When a bilayer of WSSe (Se-W-S from the bottom) on WSSe (S-W-Se from the bottom) with its upper layer shifted 1/6 of the cell's long diagonal from AbA AbA stacking (at +2% biaxial strain, sites lettered from the bottom, anions in capitals, AbA BcB is at 1/3) is calculated with r2SCAN+rVV10 (remark: not checked against measurements), the energy relative to AbA BcB stacking is 41.81 meV per unit cell, the interlayer spacing between the facing atomic planes is 3.639 Å and the electrostatic potential step (vacuum above minus below) is -7.3 mV.